DFT results

At the DFT-PBEsol level, Pt on the Cu site (Pt<sub>Cu</sub>) in Al<sub>3</sub>CoCu (No. 156) (on 1 of 6 sublattice sites) shows an a-axis lattice constant of 4.044 Å, a c of 4.934 Å, an average bond length at the dopant site (11 nearest neighbors) of 2.607 Å and a relative change in volume per atom of 1.048 %.

At the DFT (r2SCAN) level, InSb (1 1 0) (film thickness 11.7 Å) shows an E<sub>surf</sub> of 0.45 J m-2.

At the SCAN level, the (010) surface of Li2ScBiS4 (C2/m) (9.5 Å film) (remark: doubtful: it includes the strain energy of another functional's geometry) shows an E<sub>surf</sub> of 0.75 J m-2.

At the HSE06@PBE level, the (100) surface of GaAl2As3 (I-4m2) (6.0 Å film) shows an ionization potential of 5.63 eV.

According to DFT (LDA), CaGe (0 0 1) (No. 63) (film thickness 3.9 Å) has an E<sub>surf</sub> of 0.96 J m-2.

At the PBE+D3(BJ) level, Cl on the Se site (Cl<sub>Se</sub>) (site 4 of 4) in S<sub>2</sub>Se<sub>4</sub>Sn<sub>3</sub> (No. 156) (on 1 of 16 sublattice sites) (remark: doubtful) shows a ΔE<sub>sub</sub> of -0.79 eV.

At the PET-MAD-S 1.6+D3(BJ) (machine-learned potential) level, a freestanding sheet of ordered In<sub>0.5</sub>Ga<sub>0.5</sub>S<sub>0.5</sub>Se<sub>0.5</sub> (No. 160) (4L) shows a cleaving energy of 0.34 J m-2.

At the DFT-PBEsol level, Co<sub>2</sub>Ge<sub>2</sub>Sr (1 0 1) (No. 139) (film thickness 3.7 Å) shows an average nearest-neighbor distance of 2.418 Å, a slab thickness between the outermost nuclei of 3.333 Å and a smallest interatomic separation of 2.258 Å.